rock salt-type GaN:Sc (41.7% of cations), stress-free, one quasi-random Ga28Sc20N48 cell | DFT (r2SCAN) (remark: the same calculation in r2SCAN+rVV10 missed its lab check) | total energy difference with respect to the wurtzite phase 315.0 meV per formula unit
amorphous In-Ga-Zn oxide (In:Ga:Zn = 10:1:1), O atom (neighbours Zn at 1.97 Å (which has 4 O), In at 2.13 Å (6 O), Ga at 2.15 Å (5 O), In at 2.21 Å (5 O)), defect-free, quenched sample 2, 1 eV broadening, energy scale calibrated to ZnO's measured peak | r²SCAN with a full core hole (remark: such values missed their lab check; a learned potential made the glass) | rising-edge energy at 0.25 Mb in the O K-edge absorption spectrum 531.70 eV | absorption-weighted mean photon energy ⟨E⟩ at the O K edge from 528 to 548 eV 538.32 eV | O K-edge XAS peak position (1st of 3 peaks) 533.9 eV | position of the 2nd of 3 oxygen K-edge absorption peaks 537.6 eV | energy position of peak 3 of 3 in the O K-edge absorption spectrum 541.0 eV
TiBr3 (R-3) | rev-vdW-DF2 (remark: has imaginary modes; open d shells are described poorly without a U) | energy change on transforming this structure into a P-1 polymorph 0.011 eV/atom
amorphous InGaZnO_x (In/Ga/Zn molar ratio 3/2/1), O atom (neighbours In at 2.10 Å (which has 5 O), In at 2.12 Å (5 O), In at 2.24 Å (6 O), In at 2.49 Å (5 O); 2.94 Å from the defect) at an O vacancy (charge +1; the missing O was bonded to 3 In; nearest metals In at 2.1 Å, In at 2.4 Å, In at 3.2 Å, In at 3.3 Å and Ga at 3.5 Å) | DFT (r2SCAN) (remark: not checked against measurements; a learned potential made the glass; it may ionize in a larger cell; this form is never the stable one in HSE06) | one-third of the trace of the ¹⁷O hyperfine tensor -81.0 MHz | smallest-magnitude principal value of the ¹⁷O hyperfine tensor -76.0 MHz | intermediate-magnitude principal value of the ¹⁷O hyperfine tensor -77.0 MHz | ¹⁷O hyperfine principal value (largest in magnitude) -89.0 MHz
one aluminum atom on free-standing graphene with a single carbon vacancy whose 3 rim atoms are replaced by nitrogen | r²SCAN+rVV10 (remark: not checked against measurements; leaving the opening costs more) | energy barrier for passing through the monolayer from the landing site 1.87 eV
ZnO (zinc(II) oxide), vacancy–Ag defect pair (VO–AgZn), charge -1, atom: O with 3 Zn at 1.93 to 1.94 Å and 1 Ag at 2.36 Å, 2.4 Å from the defect | DFT (r2SCAN) | O Bader charge q (ground state) -1.25 e | change in O Bader charge relative to the perfect crystal 0.02 e
amorphous In-Zn-O with In:Zn = 1:3, O atom (bonded to 1 In and 3 Zn; 2.93 Å from the defect) at an O vacancy holding one H (charge +1; as H on metal; the missing O was bonded to 3 In and 1 Zn; nearest metals Zn at 2.0 Å, In at 2.1 Å, In at 2.2 Å, In at 2.7 Å and Zn at 2.8 Å) | DFT (r2SCAN) (remark: not checked against measurements; a learned potential made the glass; without the cell's charged background, about 0.2 eV higher per unit of positive charge; with the core hole its sign may differ) | initial-state contribution to the O 1s binding energy shift from the average over O atoms in the defect-free film -0.18 eV | O 1s binding energy shift without final-state effects, relative to the same atom in the absence of the defect 0.17 eV
gas-phase dissociative ionization e⁻ + SnH2Et2 → SnH2Et + C2H5⁺ + 2 e⁻ | CCSD(T)//ωB97X-D3(BJ) (remark: not checked against measurements) | thermochemical onset at 0 K 10.88 eV
monoclinic ZrO2 (P21/c), Ge on Zr's site | r²SCAN with HSE06 band edges | ZPL position for hole capture by a center of charge -2 3.51 eV | lattice relaxation energy for hole capture by the -2 charge state 0.93 eV | mean phonon energy Eph for capture of a hole by the -2 charge state 66 meV | lower limit of the Huang-Rhys parameter for hole capture at q = -2 14.1 | ΔEb (classical, nonradiative hole capture, q = -2) 1.78 eV | luminescence band width at 300 K for capture of a hole by the defect with charge -2 0.63 eV
BN(C(CH₃)(NCH₃))(CH₃) adsorbed on the Cu(111) surface | r²SCAN+rVV10//rev-vdW-DF2 (remark: the same calculation in rev-vdW-DF2 missed its lab check) | energy of formation from BH₃(g), NH₃(g), CH₄(g) and H₂(g) 3.11 eV
the reaction Al(CH3)(Cp)* → Al(Cp)* + CH3* on Al-terminated Al3Ti(110) | harmonic transition-state theory on r²SCAN+rVV10//rev-vdW-DF2 (remark: the same calculation in rev-vdW-DF2 missed its lab check on barriers) | lg(k_fwd/s⁻¹) at 200 °C 11.5 | lg(k_fwd/s⁻¹) at 300 °C 11.7 | lg(k_fwd/s⁻¹) at 400 °C 11.9 | log10(k_rev/s⁻¹) at 300 °C, per site at unit coverages 10.9
monoclinic HfO₂(001)/amorphous SiO₂ stack, O vacancy (charge +2; 3.5 Å into the amorphous SiO2 from the interface; nearest its centre are Si at 2.2 Å, O at 2.4 Å and O at 2.6 Å) in a stack | PBEsol on HSE06 geometries (remark: atoms' shifts narrowly missed their lab check; one small model of the interface; includes a wider rearrangement of the stack; atoms move off their sites) | initial-state contribution to the defect-induced O 1s binding-energy shift of an atom 3.7 Å from the defect's center 0.52 eV | initial-state contribution to the defect-induced Si 2p binding-energy shift of an atom 3.9 Å from the defect's center 1.72 eV | change in O 1s binding energy on introducing the defect (initial-state model, single atom, lower in value of 2 kinds of site 4.0 Å from the defect centre) 0.79 eV | defect-induced O 1s core-level binding energy shift (initial-state approximation, single atom at 4.0 Å from the defect centre, higher-valued of 2 groups there) 2.60 eV | change in Si 2p binding energy on introducing the defect (initial-state model, single atom, lower in value of 2 kinds of site 4.0 Å from the defect centre) 0.96 eV | defect-induced Si 2p core-level binding energy shift (initial-state approximation, single atom at 4.0 Å from the defect centre, higher-valued of 2 groups there) 1.07 eV
an isolated pair of neutral Zr and Sb atoms, lowest electronic state found, positive if the Sb end is positive | scalar-relativistic r²SCAN | μ(R = 2.4 Å) -5.13 D
an isolated pair of neutral Ir and Au atoms, lowest electronic state found, relative to the separate atoms | scalar-relativistic LDA (remark: not checked against measurements; lacks spin-orbit coupling, which matters here) | energy relative to the separated atoms at R = 1.2 Å 126.9 eV | energy relative to the separated atoms at R = 1.3 Å 79.67 eV | energy relative to the separated atoms at R = 1.4 Å 49.29 eV | energy relative to the separated atoms at R = 1.5 Å 29.79 eV | energy relative to the separated atoms at R = 1.6 Å 17.31 eV | energy relative to the separated atoms at R = 1.8 Å 4.262 eV
isolated neutral Be–Cu diatomic system, lowest electronic state found, relative to the separate atoms | scalar-relativistic LDA (remark: not checked against measurements) | energy relative to the separated atoms at R = 0.35 Å 653.6 eV | energy relative to the separated atoms at R = 0.4 Å 466.6 eV | energy relative to the separated atoms at R = 0.45 Å 342.7 eV | energy relative to the separated atoms at R = 0.5 Å 255.0 eV | energy relative to the separated atoms at R = 0.6 Å 142.4 eV | energy relative to the separated atoms at R = 0.7 Å 80.30 eV
Si (P63/mmc), interstitial He at the I3 (T2) stacking fault on (0001), charge 0 | PBEsol on rescaled r²SCAN geometries (VASP) (remark: not checked against measurements) | E_seg at the lowest-energy site in or beside the fault (negative means bound) -0.003 eV
polar orthorhombic (Pca21) HfO₂ with Sr on 3.12% of the cation sites and compensating vacancies on 1.56% of the O sites, stress-free, one quasi-random Hf31SrO63 cell | r²SCAN+rVV10 | volume per cation 33.36 Å^3 | mean anion polar displacement (fluorite reference) 0.282 angstrom
low-cristobalite SiO₂ (101) facet terminated by single silanols at 4.9/nm², surface Si atom (bonded to 3 O, and to O of the adsorbate; 1.4 Å below the adsorbate-free surface's top heavy atom) beside reacted atomic O (turned into HO2 (with OH from the slab, on Si)), coverage 0.61 per nm² | r²SCAN on r²SCAN+rVV10 geometries (remark: other products may be lower) | ground-state QTAIM charge of Si 3.22 e | atoms-in-molecules (AIM) charge on Si with the core vacancy present and its charge counted 3.47 e
isolated neutral As–Ba diatomic system, lowest electronic state found, relative to the separate atoms | scalar-relativistic ωB97M-V (remark: not checked against measurements) | energy relative to the separated atoms at R = 0.3 Å 10709.5 eV | energy relative to the separated atoms at R = 0.35 Å 7279.5 eV | energy relative to the separated atoms at R = 0.4 Å 5035.6 eV | energy relative to the separated atoms at R = 0.45 Å 3546.7 eV | energy relative to the separated atoms at R = 0.5 Å 2586.7 eV | energy relative to the separated atoms at R = 0.6 Å 1476.8 eV
GeH4 adsorbed on hydroxylated α-Al2O3(0001), with 15.3 bridging OH per nm², coverage 0.73 per nm², intact | r²SCAN+rVV10 | substrate deformation energy E_def,sub 0.00 eV | energy cost of distorting the adsorbate from its free geometry to its adsorbed geometry 0.00 eV | interaction energy of the deformed adsorbate and surface -0.28 eV | nonlocal correlation contribution to the adsorption energy (dispersion) -0.15 eV | change in vibrational zero-point energy (ZPE) due to adsorption 0.03 eV | highest normal-mode wavenumber of the adsorbate in the harmonic approximation 2176 1/cm
thermally driven atomic layer deposition of RhSi on RhSi(011) (MnP prototype, b < a < c, Si termination) with a three-pulse Rh(CH₂CHCH₂)(CO)₂–SiHCl₃–H₂ cycle, doses: 10 Pa for 2 s then 100 Pa for 10 s then 100 Pa for 10 s, with 5 s purges | a mean-field microkinetic model on r²SCAN+rVV10//rev-vdW-DF2 (worse than guessing on published processes) (remark: this model missed its lab check; growth from the precursor alone may be false; the model has no sink for the precursor's carbon, so any that stays limits growth; self-limited growth, off the film's composition) | net growth per cycle (GPC) of Rh at 200 °C 0.72 atoms/nm² | net growth per cycle (GPC) of Si at 200 °C 0.28 atoms/nm² | net growth per cycle (GPC) of Rh at 300 °C 4.0 atoms/nm² | net growth per cycle (GPC) of Si at 300 °C 1.4 atoms/nm²
amorphous HfO₂ with 6.7 OH/nm², reaction O-H* + HfI4 → O-HfI3* + HI at a full inhibitor layer of aniline (bound by aniline + OH* → C6H6N* + H2O; 4.2 per nm²), 1.19 nm² cell, gas at 10 Pa | transition-state theory on ωB97M-V//r²SCAN+rVV10 (remark: not checked against measurements; a higher saddle may lie on the way; one patch of a glass that a learned potential made; with estimated vibrations) | log10 of the first-order rate constant for reaction of the adsorbed species, in s⁻¹, at 250 °C -9.1
gas-phase dissociative ionization e⁻ + AsMe2(NHMe) → AsMe2⁺ + NHMe + 2 e⁻ | CCSD(T)//ωB97X-D3(BJ) (remark: not checked against measurements) | thermochemical onset at 0 K 10.58 eV
amorphous InGaZnO4 (cooled at 3 K/ps), O atom (bonded to 3 Ga; 3.03 Å from the defect) at an O vacancy (charge 0; the missing O was bonded to 3 In; nearest metals In at 1.7 Å, In at 2.1 Å, In at 2.4 Å, Ga at 2.9 Å and Ga at 3.5 Å) | HSE06 on r²SCAN geometries (remark: such values missed their lab check; a learned potential made the glass) | nuclear quadrupole coupling constant C_Q of ¹⁷O 5.36 MHz